the reaction HCl* → Cl* + H* on Si-terminated NbSi2(10-12) precovered with 3.9 SiCl per nm², 1.53 nm² cell
functional: rev-vdW-DF2
Cl-H bond length in the transition state (breaking bond): 1.56 Å
abs(ν_imag) at the TS, rigid slab: 723 cm⁻¹
transition-state net Bader charge of the adsorbate: -0.31 e
zero-point energy correction to the forward activation energy: -0.10 eV